Simulation summary

r2SCAN+rVV10 predicts that the (114) tetragonal CuIn3P2Te2 surface (P-4m2) (CuIn3P2Te2-terminated, with CuIn3P2Te2 beneath, from the bulk band edges) has an ionization energy of 4.77 eV.